rev-vdW-DF2 run on pristine (10-10) face of GaN, ordered monolayer of the phosphonic acid C10H6F17O3P (R-PO(OH)2 → RPO3H* + H*, R = 1H,1H,2H,2H-perfluorodecyl, H* on a surface anion), coverage 2.03 molecules nm⁻², 1 per surface cell (remark: protons moved, so the layer isn't quite the equation's product) finished: number of gauche bonds in the tails = 0 per cell, mean number of bonds to the surface = 2 per molecule, mean bond length from the molecule's O to the surface's Ga = 1.85 Å
r2SCAN ΔSCF on r2SCAN+rVV10 geometries run on surface-hydroxylated anatase TiO2(001) (4.7 OH_t/nm²), C atom (bonded to 2 N, and to Ti of the surface) of intact adsorbed 1,3-dimethylimidazol-2-ylidene, surface coverage 0.78 nm⁻² (remark: the real surface's full reconstruction is left out; at best metastable, as a reacted form is lower) finished: core-level C 1s binding energy (from the vacuum level of the adsorbate-free surface, calibrated to one measured line) = 291.03 eV
r2SCAN+rVV10 run on a bilayer of PtSSe (Se-Pt-S from the bottom) on PtSSe (S-Pt-Se from the bottom) in AbC CbA stacking, sites lettered from the bottom, anions in capitals (remark: not checked against measurements) finished: energy relative to AbC AcB stacking = 90.53 meV per unit cell, interlayer spacing between the facing atomic planes = 3.883 Å
transition-state theory on RPBE with r2SCAN+rVV10's prefactor run on individual Ta atom on an uncovered TaC(100) substrate (remark: the same calculation in r2SCAN+rVV10 missed its lab check on barriers) finished: rate per path of hopping in the easiest direction (25 °C) = 320000 s⁻¹, rate per path of hopping in the easiest direction (100 °C) = 8.7e+06 s⁻¹, rate per path of hopping in the easiest direction (250 °C) = 3.7e+08 s⁻¹, rate per path of hopping in the easiest direction (400 °C) = 3e+09 s⁻¹
rev-vdW-DF2//r2SCAN+rVV10 run on θ-TaN(0001), with a full layer of NH in the places of the next N, reaction N-H* + InMe3 → N-InMe2* + CH4 (first ligand exchange), 0.89 nm² cell (remark: not checked against measurements; its electronic state is in doubt) finished: adsorption energy before reaction (negative if bound) = -0.49 eV, reaction energy (from the separated reactants to the separated products) = -0.98 eV
GGA-PBEsol run on a single Au adatom on Cu(100) under 1.5% of biaxial tension (remark: not checked against measurements) finished: hopping diffusion barrier in the easiest direction = 0.649 eV, barrier for exchange with a surface atom = 0.794 eV
r²SCAN run on amorphous In-Ga-Zn oxide (In:Ga:Zn = 1:3:2), Ga atom (bonded to 4 O; 2.65 Å from the defect) at interstitial H (charge -1; as H on metal; nearest metals Zn at 1.6 Å, Ga at 1.9 Å, Ga at 2.7 Å, Zn at 2.7 Å and Zn at 3.6 Å) (remark: such values missed their lab check; a learned potential made the glass; usually not the lowest form at this charge) finished: quadrupole coupling C_Q of ⁷¹Ga = 15.9 MHz, field-gradient asymmetry η = 0.86
RPBE//rev-vdW-DF2 run on reaction CH3OH* → CH3* + OH* on Ru(10-15) precovered with 1.2 dmbd per nm², 1.69 nm² cell, dmbd: 2,3-dimethylbutadiene (remark: the clean surface was searched harder than the layer; the clean surface's cell may differ in width) finished: energy of the transition state less that on the clean surface, both relative to the gas = 0.26 eV
HSE06 ΔSCF on r2SCAN+rVV10 geometries run on hydroxylated monoclinic HfO2(001), with 7.6 bridging OH per nm², Cl atom (bonded to B; accepting an H bond from O; one of 2 alike) of intact adsorbed BCl3, coverage 0.95 per nm² (remark: not checked against measurements) finished: core-level Cl 2p3/2 binding-energy shift (relative to Cl bonded to B in gaseous BCl3) = -2.59 eV
HSE06 on r2SCAN+rVV10 geometries run on polar orthorhombic (Pca21) Hf0.5Zr0.5O2 with Zn on 3.12% of the cation sites and compensating vacancies on 1.56% of the O sites, clamped to the polar phase's (001) plane at +2% biaxial strain, in its own lowest orientation, one quasi-random Zr16Hf15ZnO63 cell (remark: not checked against measurements) finished: calculated band gap (counting any defect levels) = 5.15 eV
rev-vdW-DF2 run on SiH3N(CH3)2 on Ni/Si-terminated NiSi(111) in the presence of preadsorbed CO (8.6 × 10¹⁴ cm⁻²), 1.16 nm² surface supercell (remark: the surface itself rearranges) finished: net Bader charge on the adsorbate = 0.10 e, work function change on adsorption = -0.46 eV, highest harmonic wavenumber of the adsorbate = 3021 cm-1
r²SCAN run on amorphous In-Zn oxide (In:Zn = 1:2), In atom (bonded to 4 O; 3.68 Å from the defect) at an O vacancy holding one H (charge +1; as H on metal; the missing O was bonded to 1 In and 3 Zn; nearest metals Zn at 1.7 Å, In at 1.9 Å, Zn at 2.2 Å, Zn at 2.7 Å and In at 3.3 Å) (remark: such values missed their lab check, which had only other elements; a learned potential made the glass; the sign means little, as η is near 1) finished: quadrupole coupling C_Q of ¹¹⁵In = 171 MHz, field-gradient asymmetry η = 0.95
RPBE//rev-vdW-DF2 run on reaction chd* → cyclo[CH2CHCHCHCHCH]* + H* on Mo/Si-terminated tetragonal MoSi2(110), chd: 1,3-cyclohexadiene (remark: not checked against measurements) finished: reaction energy (each species adsorbed separately) = 0.45 eV
rev-vdW-DF2 run on reaction Al(CH3CH(CH2)CH3)2(iPr-amd)* → Al(CH3CH(CH2)CH3)(iPr-amd)* + CH3CH(CH2)CH3* on Al/Cu-terminated η2-CuAl(001) (axes b < c < a), iPr-amd: N,N'-diisopropylacetamidinate (remark: this method puts whole depositions too far uphill) finished: reaction energy (each species adsorbed separately) = -1.10 eV
r2SCAN+rVV10 on rev-vdW-DF2 geometries run on 4H-SiC(0001), with one OH on each top Si atom, ordered monolayer of the aminosilane C11H19NSi (O-H* + R-SiMe2(NMe2) → O-SiMe2R* + HNMe2, R = benzyl), 2.04 molecules per nm², 1 per cell (remark: this kind of calculation missed its lab check; on the hexagonally stacked one of this polytype's two terraces; such changes were mostly too negative; the uncoated slab has two close forms, which differ in work function) finished: change in work function on coating (the step in the vacuum level, with no band bending) = 0.30 eV
RPBE run on Mn substituting for Si at the Σ9 (221)[1-10] symmetric tilt grain boundary in fluorite CoSi2, 0.79 solute atoms per nm² (remark: not checked against measurements) finished: segregation energy from the same sort of site in bulk CoSi2 (negative if bound) (most stable site) = -0.92 eV
r2SCAN+rVV10 run on fluorinated (-111)-oriented slab of monoclinic ZrO2 with 18.0 × 10¹⁴ fluorine atoms per cm², top Zr atom (originally bonded to 6 F; already out on the surface, 6.4 Å from its lattice site) carrying 2 tfac (the surface has 2 F fewer; tfac = trifluoroacetylacetonate), with surface reconstruction, 1.33 nm² surface cell (remark: crowded by its periodic images; the surface has many rebuilt forms, and lower ones may exist; the surface is metastable, as it has a lower form) finished: Bader charge of the Zr atom = 2.79 e, total Bader charge of the ligands = -1.15 e, outward displacement of the Zr atom = -0.08 Å, length of the Zr atom's shortest bond to the surface = 2.11 Å, number of the Zr atom's remaining bonds to the surface = 3
PBE0-D3(BJ)/SMD//B3LYP-D4 run on Ti-O bond scission by aqueous OH⁻ in Ti(OSiH3)2(OH)-OSiH3 (a model cluster for Ti silicate), reactants plus 3 explicit H2O, etchant conc. 1 M, hydrolysis route (remark: this method missed its lab check; includes the metal's uptake of water; the metal may hold too few waters; forms with a further bridge, which can be much lower, were left out) finished: Gibbs energy of the reactant complex relative to the separated reactants (25 °C) = -20.3 kJ/mol, Gibbs energy of the transition state relative to the separated reactants (Ti-O breaks, 25 °C) = 6.6 kJ/mol, Gibbs energy of the product complex relative to the separated reactants (25 °C) = -15.6 kJ/mol
PBE0-D3(BJ) on r2SCAN+rVV10 geometries run on amorphous ZrSiO4, reaction Zr-O + NH3 → Zr-NH2 + H-O of one molecule with one Zr-O bond, at one 2.19 Å bond picked as typical, with the attacked Zr bonded to 7 O, and the leaving O to 1 Si and 2 Zr at angles of 102° and 105° to the bond (remark: barely checked against measurements; a learned potential made the glass; other bonds change too; probably about 0.2 eV too low, to judge by coupled cluster on molecules; the search is unsure in glasses with a metal; leaves out any barrier to the bond's final parting; includes a lasting rearrangement of the glass) finished: transition-state energy (relative to the free gas and the empty glass) = 1.85 eV
rev-vdW-DF2//r2SCAN+rVV10 run on clean Rh(111) surface after uptake of 5.4 Br atoms/nm², reaction HBr(g) → Br(surface) + 1/2 H2(g), surface unit cell of 0.75 nm² (remark: r2SCAN+rVV10 missed its lab check; r2SCAN+rVV10's magnetism here may be an artefact) finished: mean reaction energy (from zero up to this coverage) = -1.64 eV
r2SCAN-D4/SMD//B3LYP-D4 run on aqueous cleavage of the Ge-Ge bond of Ge(OGeH3)(GeH3)2-GeH3 (a cluster model of germanium under its native oxide) by HF, 3 more waters included explicitly, 1 mol dm⁻³ etchant, proceeds directly with no adduct (remark: this method missed its lab check) finished: Gibbs energy of the reactant complex relative to the separated reactants (25 °C) = 16.4 kJ/mol, Gibbs energy of the first transition state relative to the separated reactants (Ge-F forms, Ge-Ge breaks and H transfer, 25 °C) = 135.5 kJ/mol, Gibbs energy of the intermediate relative to the separated reactants (with the bond broken and a new group on the center, 25 °C) = 118.9 kJ/mol, Gibbs energy of the product complex relative to the separated reactants (25 °C) = 14.0 kJ/mol
HSE06 on r2SCAN geometries run on InP (F-43m) with Ca on 6.25% of the In sites (1.2×10²¹ cm⁻³), periodic array of neutral dopants, at the undoped r2SCAN+rVV10 lattice, no spin-orbit coupling (remark: this method missed its lab check) finished: calculated change in the band gap (undoped host with as many holes in jellium) = -0.009 eV, rise of the absorption edge (undoped host with as many holes in jellium) = 0.531 eV, optical effective mass (undoped host with as many holes in jellium) = 0.523 m_e, unscreened plasma energy (undoped host with as many holes in jellium) = 1.80 eV
HSE06-D3(BJ)//r2SCAN+rVV10 run on amorphous SiO2 surface with 4.1 OH nm⁻², etch step (*O)SiF3 + HF(g) + NH3(g) → *OH + NH3(g) + SiF4(g) (HF breaking the last Si-O back bond, with NH3 as the proton's relay; once the site has reacted with 1 HF), four-coordinate silicon site, initial bond distances 1.56, 1.57 and 1.57 Å to fluorine and 1.59 Å to oxygen, 1.45 nm² cell (remark: not checked against measurements; one patch of a glass that a learned potential made; one site of one small amorphous model; the product is barely a minimum; the surface is metastable, as it has a lower form) finished: reaction energy (from the separated reactants to the adsorbed products, before desorption) = -1.01 eV
harmonic transition-state theory on r2SCAN+rVV10//rev-vdW-DF2 run on WO2Cl2* → WO2Cl* + Cl* on tetragonal WSi2(112), Si-terminated, 4.8 CH3 nm⁻² precoverage, 1.24 nm² surface supercell (remark: the same calculation in rev-vdW-DF2 missed its lab check on clean surfaces' barriers; the barrier may be far too high, as the path may not begin at the reactant's lowest pose; the saddle has no imaginary mode on a rigid slab; the surface itself rearranges; the layer rearranges into a higher form than its reference, and a lower one may exist; may be too fast, as any rise to the separated fragments isn't counted) finished: log10 of the reaction probability per collision from the gas (300 °C, if the layer doesn't block it) = -5.7